pristine (010) facet of Pnma NiSi (smallest lattice constant b), surface Ni atom (bonded to 4 Si, and to Sn of the adsorbate; 0.1 Å above the adsorbate-free surface's top heavy atom) beside reacted Sn(NMe2)4 (split into C6H18N3Sn (on Ni and Si) and C2H6N (on Si)), coverage 0.44 per nm² by PBEsol ΔSCF on r²SCAN+rVV10 geometries (remark: its lab check passed, but had no case like this; the thin slab distorts; the surface is metastable, as it has a lower form; other products may be lower) -> Ni 2p3/2 chemical shift referenced to the substrate's own Ni 2p3/2 line -0.51 eV
bare Ni(111) slab, surface Ni atom (bonded to 9 Ni, and to C of the adsorbate; 0.1 Å above the adsorbate-free surface's top heavy atom; one of 6 alike) beside reacted Mo(CO)6 (split into C5MoO5 (on Ni) and CO (on Ni)), coverage 1.20 per nm² by r²SCAN ΔSCF on r²SCAN+rVV10 geometries (remark: its lab check passed, but had no case like this; other products may be lower; about the mean of a spin-split line) -> Ni 2p3/2 chemical shift referenced to the substrate's own Ni 2p3/2 line 0.07 eV, Ni 2p3/2 initial-state shift vs. the substrate line -0.41 eV, final-state (screening) contribution to the Ni 2p3/2 binding energy shift from the substrate line 0.48 eV